DFT results

Crystal	Symmetry	Case	Theory	Remark	Result	lab value
CsCuS	#63	light: 450, lifetime: 1, gap: HSE06, bands: semilocal	a photovoltaic cell's simulation (drift-diffusion, with HSE06's gap and AMSET on r²SCAN's bands)	-	power conversion efficiency under 450 nm laser illumination 62.7 %; PV cell open circuit voltage under laser light (λ = 450 nm) 2.11 V; short-circuit responsivity under a 450 nm laser 356 mA/W; J–V curve fill factor at a laser wavelength of 450 nm 83 %	-
RuOs3O8	#71	double counting: following, bands: r2scan, kelvin: 600	r²SCAN+DMFT at 600 K	-	spectral weight on magnetic ions normalised to the total at the poorer edge of the DMFT energy gap, assigned 0 if there is no gap or a broad band sets it 0.00 %; quasi-particle weight from dynamical mean-field theory 0.96	-
HfW4O12	#139	-	r²SCAN+U	-	ΔEf -2.32 eV/atom	-
AuAl	#12	-	r²SCAN	-	compression modulus 117 GPa	-
Ba3SiSe5	#186	(10-11) surface plane	r²SCAN	may be polar	surface formation energy 0.48 J/m²	-
Zn2AlAsO6	#146	-	r²SCAN+rVV10	-	density 5.71 g/cc; signed distance to the hull of all other phases (positive above) 18 meV/atom; cohesive energy per atom 4.76 eV/atom	-
PrZn3MnN4	#87	-	r²SCAN	-	volume per atom 12.3 Å³/atom	-
SnSe2	#205	-	r²SCAN+rVV10	-	ΔEf -0.22 eV/atom	SnSe2 (P-3m1): formation enthalpy = -125 kJ/mol (298 K)
LiMgCr6GaC3	#40	double counting: fixed, bands: pbesol, kelvin: 600	PBEsol+DMFT at 600 K with a fixed double counting, paramagnetic	-	energy gap from paramagnetic DMFT 0.0 eV; DMFT mass enhancement 1.67; Sommerfeld constant per formula unit calculated within DMFT 65.7 mJ/(mol K²); largest long-lived local moment of the paramagnet along a single axis from dynamical mean-field theory 0.83 μ_B; maximum root-mean-square z component of the instantaneous local moment in DMFT 2.21 μ_B	-
ZrFe2Cu	#160	-	r²SCAN	-	density 7.75 g/cc; density of states at the Fermi energy 0.639 per eV per atom	-
Li2CuSiO4	#15	-	r²SCAN	-	net spin moment 0.00 μB/atom	-
Ga2RuO5	#2	-	r²SCAN	-	volume per atom 11.2 Å³/atom	-